BaB2S3O13 (space group #62) | r2SCAN + spin-orbit coupling | SOC-induced valence-band spin splitting: 0.00 meV | spin-splitting parameter α of the valence band: 0.00 eV Å | spin splitting of the conduction band: 0.00 meV | conduction-band spin-splitting coefficient α: 0.00 eV Å
KNa3Au2Sb2 (space group Pm) | r2SCAN + spin-orbit coupling | SOC-induced valence-band spin splitting: 0.00 meV | spin splitting of the conduction band: 12 meV | conduction-band spin-splitting coefficient α: 0.54 eV Å
C16H20N2O6 (space group P-1) | r2SCAN + spin-orbit coupling | SOC-induced valence-band spin splitting: 0.00 meV | spin-splitting parameter α of the valence band: 0.00 eV Å | spin splitting of the conduction band: 0.00 meV | conduction-band spin-splitting coefficient α: 0.00 eV Å
ThNF (space group R-3m) | r2SCAN + spin-orbit coupling | SOC-induced valence-band spin splitting: 0.00 meV | spin-splitting parameter α of the valence band: 0.00 eV Å | spin splitting of the conduction band: 0.00 meV | conduction-band spin-splitting coefficient α: 0.00 eV Å
antifluorite Sr2Si | r2SCAN + spin-orbit coupling | SOC-induced valence-band spin splitting: 0.00 meV | spin-splitting parameter α of the valence band: 0.00 eV Å | spin splitting of the conduction band: 0.00 meV | conduction-band spin-splitting coefficient α: 0.00 eV Å
calcium gallium fluoride CaGaF5 (space group #19) | r2SCAN + spin-orbit coupling | SOC-induced valence-band spin splitting: 0.00 meV | spin splitting of the conduction band: 0.00 meV
Sb2(SO4)3 (space group R-3c) | r2SCAN + spin-orbit coupling | SOC-induced valence-band spin splitting: 0.00 meV | spin-splitting parameter α of the valence band: 0.00 eV Å | spin splitting of the conduction band: 0.00 meV | conduction-band spin-splitting coefficient α: 0.00 eV Å
ZnNa2GeSe4 (space group #82) | r2SCAN + spin-orbit coupling | SOC-induced valence-band spin splitting: 10 meV | spin-splitting parameter α of the valence band: 0.18 eV Å | spin splitting of the conduction band: 0.00 meV
SnInO2F (space group #99) | r2SCAN + spin-orbit coupling | SOC-induced valence-band spin splitting: 0.00 meV | spin splitting of the conduction band: 0.00 meV | conduction-band spin-splitting coefficient α: 0.16 eV Å
YLaH2I4 (space group #187) | r2SCAN + spin-orbit coupling | SOC-induced valence-band spin splitting: 4 meV | spin splitting of the conduction band: 0.00 meV
C17H18N2S2 (space group #2) | r2SCAN + spin-orbit coupling | SOC-induced valence-band spin splitting: 0.00 meV | spin-splitting parameter α of the valence band: 0.00 eV Å | spin splitting of the conduction band: 0.00 meV | conduction-band spin-splitting coefficient α: 0.00 eV Å
YPaN2Se (space group I4mm) | r2SCAN + spin-orbit coupling | SOC-induced valence-band spin splitting: 0.00 meV | spin-splitting parameter α of the valence band: 0.10 eV Å | spin splitting of the conduction band: 18 meV | conduction-band spin-splitting coefficient α: 0.29 eV Å
ruthenium molybdenum sulfide RuMo2S4 (space group #2) | r2SCAN + spin-orbit coupling | SOC-induced valence-band spin splitting: 0.00 meV | spin-splitting parameter α of the valence band: 0.00 eV Å | spin splitting of the conduction band: 0.00 meV | conduction-band spin-splitting coefficient α: 0.00 eV Å
C28H20Cl6N4 (space group #2) | r2SCAN + spin-orbit coupling | SOC-induced valence-band spin splitting: 0.00 meV | spin-splitting parameter α of the valence band: 0.00 eV Å | spin splitting of the conduction band: 0.00 meV | conduction-band spin-splitting coefficient α: 0.00 eV Å
PdBa2PH (space group #11) | r2SCAN + spin-orbit coupling | SOC-induced valence-band spin splitting: 0.00 meV | spin-splitting parameter α of the valence band: 0.00 eV Å | spin splitting of the conduction band: 0.00 meV | conduction-band spin-splitting coefficient α: 0.00 eV Å
AgIn5S8 (space group F-43m) | r2SCAN + spin-orbit coupling | SOC-induced valence-band spin splitting: 11 meV | spin splitting of the conduction band: 0.00 meV
gold chloride AuCl (space group #141) | r2SCAN + spin-orbit coupling | SOC-induced valence-band spin splitting: 0.00 meV | spin-splitting parameter α of the valence band: 0.00 eV Å | spin splitting of the conduction band: 0.00 meV | conduction-band spin-splitting coefficient α: 0.00 eV Å
CsHPO3F (space group #2) | r2SCAN + spin-orbit coupling | SOC-induced valence-band spin splitting: 0.00 meV | spin-splitting parameter α of the valence band: 0.00 eV Å | spin splitting of the conduction band: 0.00 meV | conduction-band spin-splitting coefficient α: 0.00 eV Å
RuSeS (space group Pmn21) | r2SCAN + spin-orbit coupling | SOC-induced valence-band spin splitting: 31 meV | spin splitting of the conduction band: 0.00 meV | conduction-band spin-splitting coefficient α: 0.15 eV Å
TaSr3As3O (space group #62) | r2SCAN + spin-orbit coupling | SOC-induced valence-band spin splitting: 0.00 meV | spin-splitting parameter α of the valence band: 0.00 eV Å | spin splitting of the conduction band: 0.00 meV | conduction-band spin-splitting coefficient α: 0.00 eV Å
Li4Ti3S8 (space group R-3m) | r2SCAN + spin-orbit coupling | SOC-induced valence-band spin splitting: 0.00 meV | spin-splitting parameter α of the valence band: 0.00 eV Å | spin splitting of the conduction band: 0.00 meV | conduction-band spin-splitting coefficient α: 0.00 eV Å
Cs2PdTeO6 (space group P-3m1) | r2SCAN + spin-orbit coupling | SOC-induced valence-band spin splitting: 0.00 meV | spin-splitting parameter α of the valence band: 0.00 eV Å | spin splitting of the conduction band: 0.00 meV | conduction-band spin-splitting coefficient α: 0.00 eV Å
KRbSiTeS2 (space group #12) | r2SCAN + spin-orbit coupling | SOC-induced valence-band spin splitting: 0.00 meV | spin-splitting parameter α of the valence band: 0.00 eV Å | spin splitting of the conduction band: 0.00 meV | conduction-band spin-splitting coefficient α: 0.00 eV Å
CaBaAsF (space group #129) | r2SCAN + spin-orbit coupling | SOC-induced valence-band spin splitting: 0.00 meV | spin-splitting parameter α of the valence band: 0.00 eV Å | spin splitting of the conduction band: 0.00 meV | conduction-band spin-splitting coefficient α: 0.00 eV Å
P4O9 (space group #167) | r2SCAN + spin-orbit coupling | SOC-induced valence-band spin splitting: 0.00 meV | spin-splitting parameter α of the valence band: 0.00 eV Å | spin splitting of the conduction band: 0.00 meV | conduction-band spin-splitting coefficient α: 0.00 eV Å
FrLiPo (space group P4/nmm) | r2SCAN + spin-orbit coupling | SOC-induced valence-band spin splitting: 0.00 meV | spin-splitting parameter α of the valence band: 0.00 eV Å | spin splitting of the conduction band: 0.00 meV | conduction-band spin-splitting coefficient α: 0.00 eV Å
cesium zirconium phosphide Cs2ZrP2 (space group #72) | r2SCAN + spin-orbit coupling | SOC-induced valence-band spin splitting: 0.00 meV | spin-splitting parameter α of the valence band: 0.00 eV Å | spin splitting of the conduction band: 0.00 meV | conduction-band spin-splitting coefficient α: 0.00 eV Å
platinum gallium sulfide PtGaS (space group #4) | r2SCAN + spin-orbit coupling | SOC-induced valence-band spin splitting: 66 meV | spin splitting of the conduction band: 90 meV
calcium bismuth sulfide CaBi2S4 (space group #63) | r2SCAN + spin-orbit coupling | SOC-induced valence-band spin splitting: 0.00 meV | spin-splitting parameter α of the valence band: 0.00 eV Å | spin splitting of the conduction band: 0.00 meV | conduction-band spin-splitting coefficient α: 0.00 eV Å
Na7O6P (space group #72) | r2SCAN + spin-orbit coupling | SOC-induced valence-band spin splitting: 0.00 meV | spin-splitting parameter α of the valence band: 0.00 eV Å | spin splitting of the conduction band: 0.00 meV | conduction-band spin-splitting coefficient α: 0.00 eV Å
C4H6N2O (space group #15) | r2SCAN + spin-orbit coupling | SOC-induced valence-band spin splitting: 0.00 meV | spin-splitting parameter α of the valence band: 0.00 eV Å | spin splitting of the conduction band: 0.00 meV | conduction-band spin-splitting coefficient α: 0.00 eV Å
Rb2CuAsO4 (space group P21/m) | r2SCAN + spin-orbit coupling | SOC-induced valence-band spin splitting: 0.00 meV | spin-splitting parameter α of the valence band: 0.00 eV Å | spin splitting of the conduction band: 0.00 meV | conduction-band spin-splitting coefficient α: 0.00 eV Å